- GdAgSe2 [I4_1md]: HSE12 calculated energy band gap 1.73 eV
- Cd5SSeTe3 [R3m], R3m ordering, 21% unlike pairs: HSE06 calculated energy band gap 1.00 eV
- SrZn3Ga [I4mm], (110)-plane biaxial strain: -0.75%: PBEsol calculated energy band gap 0.00 eV
- Zn5HgS6 [P1], cell parameters taken from Zn5HgSe6: r2SCAN calculated E_g^dir 1.620 eV
- Cd6STeSe4 [C2/m]: revTPSS (remark: doubtful: it includes the strain energy of another functional's geometry) formation enthalpy -0.45 eV per atom
- Zn5Ir6Al [Immm]: r2SCAN a-axis length 4.240 angstrom, length of lattice vector b 6.008 angstrom, c lattice constant 12.72 angstrom, crystallographic density D_x 15.45 g/cm^3, mean NN distance 2.586 angstrom, minimum first-shell distance around Ir 2.576 angstrom
- Co4Al3Si [P4/mmm], P = 10 GPa: r2SCAN volume 10.6 Å³ per atom
- BaSrSnS4 [P21/m]: HSE06 calculated E_g^dir 3.407 eV
- PtMo2Se2Te4 [P-6m2], (0001)-plane biaxial strain: +2%, cell clamped out of plane: r²SCAN+rVV10 calculated energy band gap 0.00 eV
- AcCd2BiO6 [R3], (0001)-plane biaxial strain: -3.6%, cell clamped out of plane: HSE06 m_e* 0.31 mₑ
- RhNiCuAl [Pmmm]: revTPSS calculated energy band gap 0.00 eV
- BaCaSn2O6 [Amm2]: SevenNet-l3i5 (machine-learned potential) volume 14.2 Å³ per atom
- O1-NiO2 [P-3m1]: rev-vdW-DF2 (remark: doubtful: it relaxed to a cell whose proportions differ from the given one's by over 8%) directionally averaged hole effective mass (harmonic mean) 3.396 mₑ
- SrCu2SiS4 [P-42c], P = 1.5 GPa: HSE06 calculated energy band gap 2.03 eV; vs experiment: SrCu2SiS4 (trigonal) at ambient pressure: band gap = 3.4 eV
- Ag2CuAlSe4 [I-4]: PET-MAD-S 1.6 (machine-learned potential) volume 23.8 Å³ per atom
- LaAuSnS3 [Cmcm]: PET-OMat-S (machine-learned potential) volume 27.1 Å³ per atom
- Cs2MnF4 [I4/mmm]: PBEsol (remark: not the ground state) directionally averaged hole effective mass (harmonic mean) 1.233 mₑ, G_VRH 14.34 GPa, VRH Young's modulus 37.87 GPa, stiffness matrix element C11 62.17 GPa, stiffness matrix element C12 24.65 GPa, stiffness matrix element C13 22.62 GPa
- BaMoPO6 [P312]: WC (remark: doubtful: it includes the strain energy of another functional's geometry) formation enthalpy -2.35 eV per atom
- LiSrHfNbO6 [F-43m]: SCAN calculated E_g^dir 2.990 eV
- Cs2BaZn2S4 [C2/m], cell parameters taken from Cs2BaZn2Se4: PBEsol Debye temperature (elastic) 140.2 K
- TaCr2C [Cmmm]: PET-OMat-S (machine-learned potential) formation enthalpy -0.14 eV per atom
- Ag4PdCu3 [C2/m]: r2SCAN mean bond length between the Pd site and its 12 nearest neighbours 2.766 angstrom
- Sn2SeTe [Pmn2_1]: r²SCAN+rVV10 volume 30.0 Å³ per atom
- Sb3NbO7 [C2221]: mBEEF m_e* 0.59 mₑ
- Hg2Cd3Se4Te [Imm2]: MACE-MPA-0 (machine-learned potential) volume 31.8 Å³ per atom
- B2 CoFe, -0.8% [001] uniaxial strain: EAM (force field) strain energy 0.170 meV/atom, uniaxial stress (tension positive) -0.597 GPa
- RbTaCl6 [R-3m]: r2SCAN formation enthalpy -1.80 eV per atom; vs experiment: RbTaCl6 (phase not stated): formation enthalpy = -1363.9 kJ/mol (single crystal, 298 K)
- YNi4InAl2 [R-3m]: vdW-DF2 formation enthalpy -0.44 eV per atom
- Ni5LiP [P4/mmm], +4.5% [110] uniaxial strain: LDA density of states within about 0.2 eV of the Fermi energy 1.175 states/eV per atom, maximum spin magnetic moment on a single atom 0.000 μ_B
- LiIn2Te3I [Cm]: HSE06 calculated E_g^dir 1.993 eV, directionally averaged hole effective mass (harmonic mean) 0.526 mₑ
- AgInTeSe [C2]: HSE03 calculated energy band gap 0.80 eV
- Ag7Ga3 [C2/m]: SevenNet-0 (machine-learned potential) frequency of the lowest Γ-point optical mode (negative values denote imaginary frequencies) 24.02 cm⁻¹